Calculated properties

DFT (r2SCAN) predicts that TaN (P-6m2) (WC-type structure, in compression along [2-1-10], other stresses relaxed) (remark: past the first instability in r2SCAN) has a strain energy (at 22% compressive strain) of 1781.3 meV/atom, a strain energy (at 22.8% compressive strain) of 1961.9 meV/atom, a strain energy (at 23.4% compressive strain) of 2090.8 meV/atom, a strain energy (at 24% compressive strain) of 2216.5 meV/atom and a strain energy (at 26% compressive strain) of 2639.3 meV/atom. r2SCAN+rVV10 predicts that the Al(111)/wz-Al0.67Sc0.33N(0001)/Al(111) heterostructure under short-circuit conditions (8 cation planes thick, ordered alloy with zigzag chains of the rarer cation, fcc Al strained to fit the film, abrupt single-domain model, with 1/3 N added for each outermost cation at its top interface, polarized toward the top interface, planes counted from the interface that the polarization points away from) (remark: not checked against measurements; an electrode reconstructed) has a density of states at the Fermi level in cation plane 1 of 0.022 per eV per cation, a density of states at the Fermi level in cation plane 2 of 0.0031 per eV per cation, a density of states at the Fermi level in cation plane 3 of 0.00047 per eV per cation, a density of states at the Fermi level in cation plane 4 of 0.00012 per eV per cation, a density of states at the Fermi level in cation plane 5 of 0.00011 per eV per cation and a density of states at the Fermi level in cation plane 6 of 0.00076 per eV per cation. PBEsol on r2SCAN geometries gives substitutional copper on an niobium site in a-Ni60Nb40 (site-averaged) (remark: not checked against measurements; a learned potential made the glass; only 2 sites gave a value) a substitution energy (against bulk Cu and bulk Nb) of 0.68 eV. B2GP-PLYP-D3(BJ)//ωB97X-D3(BJ) predicts that the formation of the Rh(CO)⁺/Cl⁻ ion pair in electron collisions with free RhCl(CO) molecules (remark: not checked against measurements; a ground state's spin is unsure) has a thermochemical threshold energy at 0 K of 7.62 eV.